Relaxed structures from a DFT study of Ni at the coincidence interface of Cu(111) with Al-terminated α-Al2O3(0001)

They can include metastable forms and reference structures, such as a clean host or a free molecule. Learned potentials proposed many of the starting structures, and made any amorphous part.

A periodic cell (Al32Cu94NiO48, net moment 1.4 μB), relaxed in r2SCAN with the first 29 atoms held:
175
Lattice="8.8491 2.1896 0 -6.3208 6.5688 0 0 0 25.072" pbc="T T T"
O 0.329 1.472 20.946
O -5.209 5.547 20.946
O 1.09 8.306 20.946
O -2.054 2.278 20.986
O 4.766 2.576 20.965
O 2.378 3.343 20.965
O -0.176 3.919 20.971
O -2.837 4.761 20.971
O 4.236 5.027 20.965
O 1.584 5.838 20.986
O -0.777 6.645 20.971
O -3.319 7.209 20.986
Al 1.89 1.812 21.514
Al 6.335 2.918 21.514
Al -1.263 5.108 21.515
Al 3.155 6.215 21.514
Cu -2.489 2.88 23.58
Cu 0.013 2.957 23.582
Cu -3.765 5.079 23.582
Cu 1.279 5.161 23.58
Cu -2.58 7.284 23.58
Cu -0.038 7.289 23.582
Cu 2.517 2.939 23.73
Cu 5.046 2.898 23.73
Cu 3.817 5.109 23.73
Cu 1.235 0.764 23.788
Cu 7.571 2.875 23.788
Cu 2.574 7.307 23.788
Cu -1.263 5.108 23.91
Cu -1.249 2.212 0.649
Cu -3.775 6.541 0.648
Cu 1.237 6.564 0.649
Cu 1.249 2.204 0.69
Cu 3.778 2.181 0.662
Cu 6.316 2.163 0.689
Cu -2.557 4.339 0.686
Cu 0.048 4.369 0.687
Cu 2.533 4.393 0.662
Cu 5.071 4.365 0.662
Cu -6.319 6.566 0.732
Cu -1.28 6.61 0.687
Cu 3.817 6.572 0.69
Cu 2.523 1.445 2.72
Cu 0 1.458 2.748
Cu 5.049 1.462 2.746
Cu -1.26 3.646 2.725
Cu 1.277 3.643 2.745
Cu 3.793 3.641 2.725
Cu 6.329 3.64 2.72
Cu -5.051 5.828 2.748
Cu -2.526 5.825 2.725
Cu -0.006 5.832 2.726
Cu 2.525 5.839 2.72
Cu 5.051 5.819 2.745
Cu 1.259 8.017 2.747
Cu 1.263 0.719 4.807
Cu -2.526 2.906 4.793
Cu -0.006 2.912 4.796
Cu 2.527 2.91 4.797
Cu 5.053 2.912 4.798
Cu 7.582 2.911 4.808
Cu -3.792 5.101 4.797
Cu -1.267 5.099 4.797
Cu 1.262 5.106 4.794
Cu 3.788 5.098 4.797
Cu -2.536 7.286 4.794
Cu -0.003 7.286 4.796
Cu 2.524 7.289 4.808
Cu -1.272 2.177 6.882
Cu 1.254 2.179 6.857
Cu 3.771 2.177 6.859
Cu 6.316 2.175 6.857
Cu -2.535 4.371 6.852
Cu -0.008 4.365 6.852
Cu 2.53 4.381 6.86
Cu 5.059 4.355 6.859
Cu -3.799 6.559 6.883
Cu -1.267 6.556 6.853
Cu 1.259 6.557 6.881
Cu 3.789 6.561 6.856
Cu 2.523 8.747 6.872
Cu 0 1.433 8.933
Cu 5.015 1.456 8.883
Cu -1.302 3.647 8.922
Cu 3.785 3.633 8.914
Cu 1.287 3.658 8.884
Cu -5.076 5.822 8.935
Cu -2.509 5.842 8.924
Cu -0.005 5.789 8.922
Cu 5.055 5.788 8.883
Cu 1.262 8.024 8.935
Cu 2.495 1.447 8.971
Cu 6.325 3.61 8.972
Cu 2.535 5.845 8.967
Cu 0.059 2.967 10.828
Cu -3.775 5.001 10.836
Cu -0.098 7.3 10.832
Cu 2.501 2.938 11.009
Cu 5.03 2.862 11.007
Cu 3.826 5.093 11
Cu 1.232 0.696 11.097
Cu -2.53 2.873 11.088
Cu 7.606 2.888 11.1
Cu -1.273 5.088 11.078
Cu 1.277 5.113 11.088
Cu -2.562 7.288 11.084
Cu 2.521 7.312 11.093
Cu -0.829 2.433 12.847
Cu -3.795 6.057 12.848
Cu 0.831 6.82 12.847
Ni 3.794 3.645 12.934
Al 1.258 4.345 13.619
Al 5.668 5.493 13.618
Al -6.319 6.566 13.629
Al -1.865 7.669 13.617
O 3.375 2.279 14.335
O 0.756 2.847 14.311
O -1.632 3.61 14.349
O 5.187 3.967 14.335
O -4.229 4.487 14.311
O 2.819 4.693 14.335
O 0.217 5.535 14.349
O -2.374 6.174 14.348
O -0.317 7.985 14.311
O -1.063 1.156 14.371
O -4.783 6.909 14.37
O 2.058 7.254 14.37
Al 1.888 1.837 15.291
Al 6.313 2.901 15.291
Al -1.263 5.107 15.288
Al 3.179 6.202 15.291
Al -0.638 2.552 15.625
Al -3.788 5.844 15.625
Al 0.637 6.926 15.625
Al 3.794 3.647 15.659
O 2.881 0.812 16.539
O 0.52 1.489 16.546
O 7.3 1.891 16.546
O 4.945 2.571 16.541
O 2.285 3.189 16.541
O -0.283 4.084 16.542
O 6.705 4.275 16.539
O -2.639 4.77 16.542
O 4.15 5.183 16.541
O 1.794 5.855 16.539
O -0.867 6.467 16.542
O 3.561 7.562 16.545
Al -3.155 3.285 17.463
Al 1.261 4.38 17.463
Al -6.32 6.567 17.453
Al -1.895 7.657 17.463
Al 1.896 1.824 17.906
Al 6.322 2.917 17.906
Al -1.263 5.108 17.904
Al 3.163 6.203 17.906
O -0.975 1.039 18.756
O 3.451 2.13 18.764
O 0.854 3.018 18.759
O -1.775 3.61 18.764
O 5.28 4.11 18.764
O -4.131 4.32 18.759
O 2.65 4.704 18.764
O 0.29 5.413 18.765
O -2.304 6.3 18.765
O -4.931 6.893 18.756
O 2.117 7.392 18.756
O -0.511 7.986 18.759
Al -0.634 2.554 19.802
Al 3.793 3.648 19.811
Al -3.79 5.84 19.802
Al 0.635 6.93 19.802
Al 4.432 1.1 20.04
Al 1.267 4.37 20.04
Al 5.681 5.476 20.04
Al -6.32 6.568 20.024

A periodic cell (Al32Cu94NiO48), relaxed in r2SCAN with the first 29 atoms held:
175
Lattice="8.8491 2.1896 0 -6.3208 6.5688 0 0 0 25.072" pbc="T T T"
O 0.329 1.472 20.946
O -5.209 5.547 20.946
O 1.09 8.306 20.946
O -2.054 2.278 20.986
O 4.766 2.576 20.965
O 2.378 3.343 20.965
O -0.176 3.919 20.971
O -2.837 4.761 20.971
O 4.236 5.027 20.965
O 1.584 5.838 20.986
O -0.777 6.645 20.971
O -3.319 7.209 20.986
Al 1.89 1.812 21.514
Al 6.335 2.918 21.514
Al -1.263 5.108 21.515
Al 3.155 6.215 21.514
Cu -2.489 2.88 23.58
Cu 0.013 2.957 23.582
Cu -3.765 5.079 23.582
Cu 1.279 5.161 23.58
Cu -2.58 7.284 23.58
Cu -0.038 7.289 23.582
Cu 2.517 2.939 23.73
Cu 5.046 2.898 23.73
Cu 3.817 5.109 23.73
Cu 1.235 0.764 23.788
Cu 7.571 2.875 23.788
Cu 2.574 7.307 23.788
Cu -1.263 5.108 23.91
Cu -1.249 2.213 0.648
Cu -3.775 6.542 0.648
Cu 1.238 6.565 0.649
Cu 1.249 2.205 0.689
Cu 3.779 2.181 0.661
Cu 6.316 2.163 0.689
Cu -2.557 4.34 0.686
Cu 0.048 4.369 0.686
Cu 2.533 4.393 0.662
Cu 5.072 4.365 0.662
Cu -6.319 6.566 0.731
Cu -1.279 6.61 0.686
Cu 3.818 6.573 0.689
Cu 2.522 1.446 2.719
Cu 0 1.458 2.747
Cu 5.049 1.463 2.745
Cu -1.26 3.648 2.724
Cu 1.277 3.644 2.745
Cu 3.793 3.642 2.722
Cu 6.33 3.639 2.719
Cu -5.051 5.829 2.747
Cu -2.525 5.826 2.724
Cu -0.006 5.832 2.724
Cu 2.527 5.84 2.719
Cu 5.052 5.82 2.745
Cu 1.26 8.018 2.746
Cu 1.263 0.721 4.808
Cu -2.525 2.907 4.789
Cu -0.005 2.914 4.793
Cu 2.529 2.911 4.796
Cu 5.054 2.914 4.797
Cu 7.583 2.913 4.808
Cu -3.792 5.102 4.794
Cu -1.266 5.101 4.796
Cu 1.263 5.109 4.79
Cu 3.788 5.099 4.796
Cu -2.537 7.288 4.79
Cu -0.003 7.288 4.793
Cu 2.525 7.291 4.808
Cu -2.536 4.371 6.846
Cu -0.005 4.367 6.846
Cu -1.267 6.561 6.847
Cu -1.27 2.181 6.882
Cu 1.255 2.181 6.855
Cu 3.774 2.177 6.856
Cu 6.317 2.176 6.855
Cu 2.529 4.383 6.857
Cu 5.061 4.359 6.856
Cu -3.797 6.559 6.881
Cu 1.258 6.559 6.881
Cu 3.79 6.562 6.855
Cu 2.524 8.749 6.875
Cu 0.002 1.437 8.936
Cu 5.018 1.456 8.881
Cu 3.787 3.635 8.905
Cu -1.299 3.654 8.918
Cu 1.286 3.659 8.882
Cu -5.073 5.822 8.937
Cu -2.503 5.841 8.919
Cu -0.007 5.79 8.918
Cu 5.058 5.792 8.882
Cu 1.262 8.026 8.938
Cu 2.498 1.443 8.965
Cu 6.33 3.616 8.965
Cu 2.531 5.849 8.963
Cu 0.055 2.984 10.83
Cu -3.758 5.004 10.836
Cu -0.103 7.293 10.832
Cu 2.504 2.934 10.979
Cu 5.038 2.87 10.977
Ni -1.269 5.093 11.005
Cu 3.823 5.099 10.973
Cu 1.235 0.702 11.097
Cu -2.511 2.892 11.081
Cu 7.606 2.891 11.1
Cu 1.26 5.122 11.082
Cu -2.555 7.271 11.078
Cu 2.525 7.314 11.096
Cu -0.826 2.44 12.849
Cu 3.792 3.645 12.865
Cu -3.793 6.054 12.851
Cu 0.824 6.821 12.85
Al -3.174 3.3 13.64
Al 1.257 4.355 13.641
Al -1.872 7.664 13.639
Al 2.529 8.756 13.634
O 3.374 2.266 14.344
O 0.758 2.845 14.304
O 5.199 3.974 14.344
O -4.233 4.486 14.304
O 2.808 4.701 14.345
O -0.316 7.988 14.304
O -1.061 1.159 14.37
O -1.623 3.613 14.354
O 0.211 5.542 14.355
O -2.378 6.165 14.354
O -4.783 6.906 14.37
O 2.055 7.256 14.369
Al 1.893 1.836 15.291
Al 6.312 2.907 15.29
Al -1.263 5.107 15.295
Al 3.175 6.199 15.291
Al -0.636 2.551 15.628
Al 3.793 3.647 15.63
Al -3.79 5.842 15.629
Al 0.636 6.928 15.629
O 2.879 0.807 16.546
O 0.521 1.488 16.544
O 7.3 1.893 16.544
O 4.944 2.573 16.539
O 2.288 3.188 16.539
O -0.281 4.085 16.544
O 6.711 4.275 16.546
O -2.64 4.768 16.544
O 4.149 5.181 16.539
O 1.791 5.86 16.546
O -0.869 6.469 16.544
O 3.559 7.561 16.544
Al -3.158 3.282 17.462
Al 1.265 4.379 17.462
Al -6.32 6.567 17.453
Al -1.897 7.661 17.462
Al 1.897 1.824 17.904
Al 6.321 2.918 17.904
Al -1.263 5.108 17.907
Al 3.162 6.202 17.904
O -0.975 1.038 18.756
O 3.451 2.13 18.765
O 0.854 3.017 18.759
O -1.776 3.611 18.766
O 5.28 4.11 18.765
O -4.133 4.32 18.759
O 2.65 4.704 18.765
O 0.29 5.413 18.767
O -2.304 6.3 18.767
O -4.932 6.893 18.757
O 2.117 7.392 18.757
O -0.511 7.987 18.759
Al -0.634 2.554 19.8
Al 3.793 3.648 19.81
Al -3.79 5.84 19.8
Al 0.634 6.93 19.801
Al 4.432 1.1 20.039
Al 1.266 4.37 20.039
Al 5.681 5.476 20.039
Al -6.32 6.568 20.023

A periodic cell (Al32Cu94NiO48, net moment 1.4 μB), relaxed in r2SCAN with the first 29 atoms held:
175
Lattice="8.8491 2.1896 0 -6.3208 6.5688 0 0 0 25.072" pbc="T T T"
O 0.329 1.472 20.946
O -5.209 5.547 20.946
O 1.09 8.306 20.946
O -2.054 2.278 20.986
O 4.766 2.576 20.965
O 2.378 3.343 20.965
O -0.176 3.919 20.971
O -2.837 4.761 20.971
O 4.236 5.027 20.965
O 1.584 5.838 20.986
O -0.777 6.645 20.971
O -3.319 7.209 20.986
Al 1.89 1.812 21.514
Al 6.335 2.918 21.514
Al -1.263 5.108 21.515
Al 3.155 6.215 21.514
Cu -2.489 2.88 23.58
Cu 0.013 2.957 23.582
Cu -3.765 5.079 23.582
Cu 1.279 5.161 23.58
Cu -2.58 7.284 23.58
Cu -0.038 7.289 23.582
Cu 2.517 2.939 23.73
Cu 5.046 2.898 23.73
Cu 3.817 5.109 23.73
Cu 1.235 0.764 23.788
Cu 7.571 2.875 23.788
Cu 2.574 7.307 23.788
Cu -1.263 5.108 23.91
Cu -1.248 2.214 0.648
Cu -3.775 6.543 0.649
Cu 1.25 2.206 0.69
Cu 3.779 2.182 0.663
Cu 6.317 2.165 0.69
Cu -2.555 4.342 0.687
Cu 0.049 4.371 0.686
Cu 2.534 4.394 0.663
Cu 5.072 4.367 0.662
Cu -6.318 6.568 0.732
Cu -1.278 6.611 0.688
Cu 1.238 6.567 0.65
Cu 3.818 6.573 0.69
Cu 2.524 1.449 2.721
Cu 0.002 1.462 2.747
Cu 5.051 1.465 2.746
Cu -1.258 3.65 2.726
Cu 1.278 3.648 2.746
Cu 3.795 3.645 2.724
Cu 6.332 3.643 2.72
Cu -5.05 5.831 2.748
Cu -2.524 5.829 2.727
Cu -0.004 5.835 2.727
Cu 2.527 5.843 2.721
Cu 5.054 5.823 2.745
Cu 1.262 8.022 2.748
Cu 1.264 0.724 4.808
Cu -2.523 2.911 4.792
Cu -0.001 2.917 4.797
Cu 2.53 2.916 4.797
Cu 5.056 2.916 4.798
Cu 7.586 2.918 4.808
Cu -3.791 5.106 4.797
Cu -1.264 5.104 4.799
Cu 1.265 5.112 4.797
Cu 3.792 5.103 4.796
Cu -2.534 7.292 4.795
Cu 0 7.291 4.796
Cu 2.525 7.294 4.81
Cu -1.266 2.186 6.882
Cu 1.261 2.187 6.858
Cu 3.776 2.184 6.859
Cu 6.322 2.181 6.857
Cu -2.533 4.376 6.85
Cu -0.003 4.372 6.854
Cu 2.535 4.39 6.861
Cu 5.064 4.362 6.857
Cu -3.796 6.564 6.88
Cu -1.263 6.563 6.853
Cu 1.262 6.564 6.888
Cu 3.791 6.566 6.857
Cu 2.525 8.754 6.877
Cu 0.007 1.443 8.934
Cu 5.025 1.461 8.883
Cu 3.791 3.641 8.909
Cu -1.296 3.66 8.921
Cu 1.291 3.67 8.886
Cu -5.074 5.829 8.936
Cu -2.504 5.846 8.919
Cu -0.001 5.8 8.933
Cu 5.059 5.796 8.882
Cu 1.267 8.033 8.945
Cu 2.505 1.446 8.967
Cu 6.337 3.621 8.965
Cu 2.532 5.858 8.976
Cu 0.063 2.981 10.827
Cu -3.77 5.006 10.83
Cu -0.087 7.319 10.852
Cu 2.507 2.936 10.978
Cu 5.041 2.881 10.974
Cu 3.822 5.104 10.981
Cu 1.242 0.701 11.092
Cu -2.517 2.887 11.08
Cu 7.614 2.898 11.114
Cu -1.264 5.105 11.101
Cu 1.277 5.134 11.116
Cu -2.55 7.286 11.086
Cu 2.514 7.321 11.131
Cu -0.824 2.453 12.849
Cu -3.806 6.048 12.847
Cu 3.796 3.64 12.864
Ni 0.74 6.825 12.926
Al 1.271 4.352 13.619
Al 5.671 5.485 13.633
Al -1.886 7.663 13.617
Al 2.525 8.756 13.612
O 3.374 2.262 14.346
O 0.758 2.852 14.305
O 5.202 3.968 14.344
O -4.235 4.483 14.305
O 0.218 5.547 14.349
O -0.313 7.974 14.29
O -1.06 1.156 14.367
O -1.627 3.615 14.354
O 2.81 4.696 14.351
O -2.379 6.167 14.354
O -4.793 6.903 14.37
O 2.039 7.245 14.351
Al 1.89 1.835 15.288
Al 6.316 2.907 15.287
Al -1.269 5.108 15.294
Al 3.174 6.194 15.287
Al -0.636 2.553 15.624
Al 3.794 3.645 15.629
Al -3.794 5.841 15.625
Al 0.638 6.925 15.658
O 2.876 0.805 16.546
O 0.519 1.49 16.544
O 7.301 1.894 16.542
O 4.948 2.567 16.532
O 2.288 3.186 16.541
O -0.28 4.089 16.537
O 6.711 4.274 16.545
O -2.642 4.769 16.544
O 4.148 5.18 16.54
O 1.792 5.856 16.548
O -0.871 6.469 16.544
O 3.552 7.56 16.536
Al 0.003 0 17.454
Al -3.158 3.282 17.461
Al 1.264 4.375 17.464
Al -1.901 7.661 17.463
Al 1.897 1.824 17.903
Al 6.321 2.919 17.905
Al -1.265 5.107 17.909
Al 3.163 6.2 17.905
O -0.975 1.037 18.756
O 3.451 2.13 18.764
O 0.853 3.017 18.758
O -1.776 3.609 18.765
O 5.279 4.11 18.764
O -4.132 4.32 18.758
O 2.65 4.703 18.765
O 0.289 5.412 18.765
O -2.304 6.3 18.767
O -4.932 6.892 18.755
O 2.117 7.392 18.755
O -0.511 7.986 18.757
Al -0.634 2.553 19.802
Al 3.793 3.648 19.812
Al -3.79 5.84 19.802
Al 0.635 6.93 19.802
Al 4.432 1.1 20.04
Al 1.266 4.37 20.04
Al 5.681 5.476 20.039
Al -6.32 6.568 20.024

A slab (Al32Cu94NiO48), relaxed in r2SCAN with the first 29 atoms held:
175
Lattice="8.8491 2.1896 0 -6.3208 6.5688 0 0 0 36.88" pbc="T T F"
O 0.33 1.472 13.375
O -2.054 2.278 13.415
O 4.767 2.576 13.393
O 2.378 3.343 13.393
O -0.175 3.919 13.4
O -2.837 4.761 13.4
O 4.237 5.027 13.393
O -5.208 5.547 13.375
O 1.584 5.838 13.415
O -0.777 6.645 13.4
O -3.318 7.209 13.415
O 1.09 8.306 13.375
Al 1.89 1.812 13.943
Al 6.336 2.918 13.943
Al -1.263 5.108 13.944
Al 3.155 6.215 13.943
Cu -2.489 2.88 16.008
Cu 0.013 2.957 16.011
Cu -3.764 5.079 16.011
Cu 1.28 5.161 16.008
Cu -2.579 7.284 16.008
Cu -0.038 7.289 16.011
Cu 1.235 0.764 16.216
Cu 2.517 2.939 16.158
Cu 5.047 2.898 16.158
Cu 7.571 2.875 16.216
Cu 3.818 5.109 16.158
Cu 2.575 7.307 16.216
Cu -1.263 5.108 16.338
Al -3.159 3.283 6.5
Al 1.266 4.379 6.5
Al -6.319 6.568 6.5
Al -1.895 7.663 6.5
O -1.109 1.205 6.766
O 3.316 2.299 6.766
O 0.777 2.815 6.766
O -1.56 3.643 6.767
O 5.201 3.909 6.766
O -4.268 4.489 6.766
O 2.864 4.737 6.766
O 0.155 5.583 6.767
O -2.383 6.099 6.767
O -4.721 6.927 6.766
O 2.041 7.194 6.766
O -0.297 8.021 6.766
Al 1.898 1.824 7.718
Al 6.322 2.919 7.718
Al -1.263 5.108 7.72
Al 3.162 6.203 7.718
Al -0.631 2.554 7.954
Al 3.794 3.649 7.954
Al -3.791 5.838 7.954
Al 0.633 6.933 7.954
O 2.886 0.793 8.974
O 0.511 1.485 8.972
O 7.309 1.888 8.972
O 4.935 2.58 8.975
O 2.298 3.195 8.975
O -0.276 4.077 8.976
O 6.721 4.29 8.974
O -2.649 4.77 8.976
O 4.149 5.171 8.975
O 1.775 5.863 8.974
O -0.863 6.478 8.976
O 3.561 7.573 8.972
Al -3.159 3.284 9.879
Al 1.265 4.378 9.879
Al -6.319 6.568 9.873
Al -1.894 7.663 9.879
Al 1.899 1.825 10.303
Al 6.32 2.919 10.303
Al -1.263 5.108 10.305
Al 3.162 6.201 10.303
O -0.982 1.035 11.194
O 3.445 2.126 11.203
O 0.86 3.013 11.196
O -1.775 3.619 11.204
O 5.287 4.108 11.203
O -4.139 4.317 11.196
O 2.65 4.712 11.203
O 0.284 5.409 11.204
O -2.297 6.297 11.204
O -4.931 6.902 11.194
O 2.124 7.388 11.194
O -0.51 7.995 11.196
Al -0.633 2.554 12.204
Al 3.794 3.648 12.213
Al -3.79 5.84 12.204
Al 0.634 6.931 12.204
Al -6.319 6.568 12.437
Al 4.433 1.099 12.451
Al 1.267 4.37 12.451
Al 5.683 5.476 12.451
Cu -1.251 2.211 18.143
Cu -3.777 6.537 18.141
Cu 1.234 6.561 18.143
Cu 1.246 2.202 18.184
Cu 3.776 2.177 18.157
Cu 6.314 2.161 18.184
Cu -2.559 4.335 18.183
Cu 0.046 4.367 18.184
Cu 2.531 4.391 18.159
Cu 5.069 4.362 18.159
Cu -1.282 6.606 18.187
Cu 3.814 6.569 18.186
Cu 2.528 8.753 18.235
Cu 2.518 1.437 20.212
Cu -0.006 1.454 20.245
Cu 5.045 1.456 20.242
Cu -1.264 3.642 20.225
Cu 1.273 3.638 20.24
Cu 3.789 3.635 20.218
Cu 6.328 3.636 20.213
Cu -5.053 5.82 20.247
Cu -2.534 5.816 20.224
Cu -0.013 5.826 20.226
Cu 2.517 5.835 20.216
Cu 5.047 5.814 20.243
Cu 1.254 8.009 20.246
Cu 1.255 0.711 22.3
Cu -2.533 2.902 22.289
Cu -0.006 2.911 22.293
Cu 2.522 2.899 22.286
Cu 5.051 2.908 22.287
Cu 7.576 2.904 22.301
Cu -3.798 5.087 22.307
Cu -1.277 5.091 22.305
Cu 1.251 5.1 22.292
Cu 3.776 5.092 22.288
Cu -2.543 7.275 22.282
Cu -0.015 7.277 22.298
Cu 2.518 7.281 22.309
Cu 3.78 2.165 24.334
Cu 2.509 4.36 24.346
Cu 5.042 4.363 24.345
Cu -1.267 2.179 24.353
Cu 1.249 2.171 24.35
Cu 6.307 2.163 24.353
Cu -2.542 4.352 24.379
Cu -0.015 4.366 24.367
Cu -3.809 6.545 24.369
Cu -1.289 6.546 24.362
Cu 3.78 6.541 24.367
Cu 1.248 6.554 24.377
Cu 2.51 8.74 24.376
Cu -0.011 1.444 26.432
Cu 2.513 1.439 26.405
Cu 5.03 1.422 26.401
Cu -1.264 3.624 26.446
Cu 1.241 3.62 26.412
Cu 3.766 3.622 26.386
Cu 6.33 3.629 26.374
Cu -5.084 5.792 26.42
Cu -2.559 5.813 26.438
Cu -0.029 5.831 26.425
Cu 2.514 5.802 26.423
Cu 5.042 5.789 26.442
Cu 1.242 8.009 26.462
Cu 5.074 2.892 28.333
Cu 1.244 0.638 28.431
Ni 2.5 2.89 28.402
Cu 1.202 5.114 28.432
Cu -2.512 2.907 28.487
Cu 7.618 2.894 28.524
Cu -3.808 5.058 28.472
Cu -1.294 5.1 28.474
Cu 3.788 5.063 28.52
Cu 2.509 7.233 28.501
Cu -2.575 7.276 28.52
Cu -0.037 7.296 28.525
Cu 0.001 2.898 28.564
Cu 1.498 2.008 30.345
Cu 3.908 2.45 30.331
Cu 6.121 3.516 30.318
Cu 2.339 4.281 30.333

A slab (Al32Cu94NiO48), relaxed in r2SCAN with the first 29 atoms held:
175
Lattice="8.8491 2.1896 0 -6.3208 6.5688 0 0 0 36.88" pbc="T T F"
O 0.33 1.472 13.375
O -2.054 2.278 13.415
O 4.767 2.576 13.393
O 2.378 3.343 13.393
O -0.175 3.919 13.4
O -2.837 4.761 13.4
O 4.237 5.027 13.393
O -5.208 5.547 13.375
O 1.584 5.838 13.415
O -0.777 6.645 13.4
O -3.318 7.209 13.415
O 1.09 8.306 13.375
Al 1.89 1.812 13.943
Al 6.336 2.918 13.943
Al -1.263 5.108 13.944
Al 3.155 6.215 13.943
Cu -2.489 2.88 16.008
Cu 0.013 2.957 16.011
Cu -3.764 5.079 16.011
Cu 1.28 5.161 16.008
Cu -2.579 7.284 16.008
Cu -0.038 7.289 16.011
Cu 1.235 0.764 16.216
Cu 2.517 2.939 16.158
Cu 5.047 2.898 16.158
Cu 7.571 2.875 16.216
Cu 3.818 5.109 16.158
Cu 2.575 7.307 16.216
Cu -1.263 5.108 16.338
Al -3.159 3.283 6.5
Al 1.266 4.379 6.5
Al -6.319 6.568 6.5
Al -1.895 7.663 6.5
O -1.109 1.205 6.766
O 3.316 2.299 6.766
O 0.777 2.815 6.766
O -1.56 3.643 6.767
O 5.201 3.909 6.766
O -4.268 4.489 6.766
O 2.864 4.737 6.766
O 0.155 5.583 6.767
O -2.383 6.099 6.767
O -4.721 6.927 6.766
O 2.041 7.194 6.766
O -0.297 8.021 6.766
Al 1.898 1.824 7.718
Al 6.322 2.919 7.717
Al -1.263 5.108 7.72
Al 3.162 6.203 7.718
Al -0.631 2.554 7.954
Al 3.794 3.649 7.954
Al -3.791 5.838 7.954
Al 0.633 6.933 7.954
O 2.886 0.793 8.974
O 0.511 1.485 8.972
O 7.309 1.888 8.972
O 4.935 2.58 8.975
O 2.298 3.195 8.975
O -0.276 4.077 8.976
O 6.721 4.29 8.974
O -2.649 4.77 8.976
O 4.149 5.171 8.975
O 1.775 5.863 8.974
O -0.863 6.478 8.976
O 3.561 7.573 8.972
Al -3.159 3.284 9.879
Al 1.265 4.378 9.879
Al -6.319 6.568 9.873
Al -1.894 7.663 9.879
Al 1.899 1.825 10.303
Al 6.32 2.919 10.303
Al -1.263 5.108 10.305
Al 3.163 6.201 10.303
O -0.982 1.035 11.194
O 3.445 2.126 11.203
O 0.86 3.013 11.196
O -1.775 3.619 11.204
O 5.287 4.108 11.203
O -4.139 4.317 11.196
O 2.65 4.712 11.203
O 0.284 5.409 11.204
O -2.297 6.297 11.204
O -4.931 6.902 11.194
O 2.124 7.388 11.194
O -0.51 7.995 11.196
Al -0.633 2.554 12.204
Al 3.794 3.649 12.213
Al -3.79 5.84 12.204
Al 0.635 6.931 12.204
Al -6.319 6.568 12.437
Al 4.432 1.099 12.451
Al 1.267 4.37 12.451
Al 5.683 5.476 12.451
Cu -1.25 2.212 18.142
Cu -3.775 6.539 18.141
Cu 1.236 6.562 18.143
Cu 1.248 2.202 18.185
Cu 3.778 2.179 18.158
Cu 6.316 2.161 18.184
Cu -2.558 4.338 18.183
Cu 0.048 4.368 18.185
Cu 2.533 4.392 18.159
Cu 5.071 4.362 18.16
Cu -1.279 6.608 18.186
Cu 3.816 6.571 18.186
Cu 2.529 8.755 18.234
Cu 2.522 1.439 20.212
Cu -0.002 1.458 20.246
Cu 5.047 1.459 20.241
Cu -1.262 3.642 20.223
Cu 1.275 3.64 20.242
Cu 3.791 3.638 20.223
Cu 6.33 3.636 20.213
Cu -5.05 5.825 20.245
Cu -2.528 5.821 20.222
Cu -0.007 5.829 20.225
Cu 2.521 5.836 20.215
Cu 5.049 5.815 20.241
Cu 1.258 8.012 20.245
Cu 1.259 0.718 22.302
Cu -2.529 2.9 22.289
Cu -0.006 2.914 22.299
Cu 2.525 2.902 22.291
Cu 5.054 2.912 22.291
Cu 7.583 2.908 22.303
Cu -3.793 5.091 22.293
Cu -1.269 5.095 22.299
Cu 1.259 5.101 22.294
Cu 3.781 5.096 22.294
Cu -2.538 7.282 22.287
Cu -0.009 7.284 22.292
Cu 2.523 7.284 22.303
Cu 3.786 2.176 24.345
Cu -1.266 2.174 24.372
Cu 1.251 2.177 24.361
Cu 6.315 2.174 24.352
Cu -2.535 4.353 24.355
Cu -0.007 4.367 24.369
Cu 2.516 4.361 24.355
Cu 5.046 4.366 24.354
Cu -3.805 6.547 24.355
Cu -1.274 6.552 24.353
Cu 1.25 6.559 24.365
Cu 3.789 6.556 24.361
Cu 2.521 8.742 24.374
Cu 2.52 1.44 26.394
Cu 5.06 1.439 26.398
Cu -1.271 3.621 26.43
Cu 1.249 3.627 26.432
Cu 3.783 3.627 26.417
Cu 6.305 3.623 26.414
Cu -5.064 5.82 26.446
Cu -2.542 5.799 26.39
Cu -0.016 5.827 26.43
Cu 2.516 5.82 26.4
Cu 5.047 5.821 26.428
Cu 1.253 8.01 26.44
Cu -0.001 1.433 26.451
Ni -2.51 7.224 28.331
Cu 3.805 5.123 28.444
Cu 1.28 0.714 28.527
Cu 5.025 2.817 28.474
Cu -2.535 2.916 28.475
Cu -0.037 2.891 28.51
Cu 2.478 2.901 28.462
Cu 7.592 2.889 28.499
Cu -3.788 5.12 28.514
Cu -1.287 5.095 28.466
Cu 1.218 5.086 28.468
Cu -0.007 7.264 28.523
Cu 2.521 7.304 28.489
Cu 2.891 1.434 30.289
Cu 6.22 3.638 30.341
Cu 2.523 5.75 30.337
Cu 3.79 3.686 30.385
